Calculated properties

With LMBJ, we obtain for an In-on-Si substitution (site 5 of 5) in ordered Sn0.5Si2.5N4 (No. 6) (1 of 10 replaced) a total spin magnetic moment of the cell of 1 μB and a highest spin moment of any atom of 0.568 μB.
Calculations on a neutral vacant Sb site in francium manganese antimonide FrMnSb (No. 129) (simulation box of 24 atoms) with r2SCAN (remark: doubtful) yield a total spin magnetic moment of the cell of 0.333 μB and a highest spin moment of any atom of 4.572 μB.
With r2SCAN, we obtain for a neutral Te interstitial in MnRaTeO6 (No. 149) (simulation box of 27 atoms) a total spin magnetic moment of the cell of 9 μB and a highest spin moment of any atom of 2.729 μB.
Calculations on W substituting for Ge (6-fold site) in gamma-Ge3N4 (Fd-3m) (1 in 24) with PBEsol (remark: doubtful) yield a total spin magnetic moment of the cell of 0.148 μB and a highest spin moment of any atom of 0.069 μB.
Calculations on a Bi-on-Se substitution in Al2CuAsSe2 (No. 119) (1 of 10 replaced) with r2SCAN+rVV10 yield a total spin magnetic moment of the cell of 1 μB and a highest spin moment of any atom of 0.224 μB.
With PBEsol+SOC, we obtain for a Cu-on-Cd substitution in ZnCdGeO4 (No. 63) (1 of 4 replaced) a total spin magnetic moment of the cell of 0.997 μB, a highest spin moment of any atom of 0.607 μB and a magnitude of the largest atomic orbital magnetic moment of 0.088 μB.
Calculations on a neutral Te interstitial in AgMnInTe3 (P1) (36-atom cell) with mBEEF yield a total spin magnetic moment of the cell of 0.000 μB and a highest spin moment of any atom of 4.390 μB.
With LDA, we obtain for a neutral Pb vacancy in RbPbAs (P63mc) (24-atom cell) (remark: doubtful) a total spin magnetic moment of the cell of 0.446 μB and a highest spin moment of any atom of 0.070 μB.
Calculations on a C-on-B substitution in scandium vanadium iridium boride Sc2VIr5B2 (No. 127) (1 of 8 replaced) with r2SCAN (remark: doubtful) yield a total spin magnetic moment of the cell of 5.799 μB.
Calculations on a neutral vacant Ga site (site 6 of 6) in Ga6Se5S (No. 156) (simulation box of 36 atoms) with r2SCAN+rVV10 (remark: doubtful) yield a total spin magnetic moment of the cell of 0.125 μB and a highest spin moment of any atom of 0.008 μB.
With PBEsol, we obtain for a Pb-on-In substitution in indium gallium zinc oxide InGaZnO4 (No. 160) (1 of 4 replaced) (remark: doubtful: the k-mesh, or the interpolation on it, may be too coarse) a total spin magnetic moment of the cell of 0.125 μB and a highest spin moment of any atom of 0.024 μB.
Calculations on a Sb-on-Cd substitution (site 2 of 2) in ordered Mg0.2Cd0.4Hg0.4Te (No. 8) (1 of 6 replaced) with LDA (remark: doubtful) yield a total spin magnetic moment of the cell of 0.204 μB and a highest spin moment of any atom of 0.045 μB.